With DFT-r2SCAN, we obtain for AgO8Pd6Y (Pm-3) an elastic constant C11 of 282 GPa, an elastic constant C12 of 140 GPa and an elastic constant C44 of 38.0 GPa.